Computed values

PET-MAD-S 1.6+D3(BJ) (machine-learned potential) run on Na3Li3Cl4I2 (P2/m) finished: volume = 22.1 Å³/atom
vdW-DF-cx run on LiSbTe2 (P-3m1), -3% [0001] uniaxial strain finished: lowest optical phonon at the zone centre (negative if imaginary) = 60.90 cm⁻¹
HSE run on WPbNa6O8 (P2) finished: computed smallest direct gap = 3.243 eV
revPBE+D3(BJ) run on BiSb3Se2Te3S (Cm), +3.6% shear strain between [010] and [100] finished: energy relative to the unstrained cell = 4.087 meV/atom, shear stress = 1.263 GPa